Q: What does r2SCAN give for LuYNi2 [Pmc21, No. 26]?
A: The net moment is 0.00 μB/atom.

Q: What does r2SCAN+U give for MnHAsO4 [P21/m, No. 11]?
A: The net moment is 0.00 μB/atom.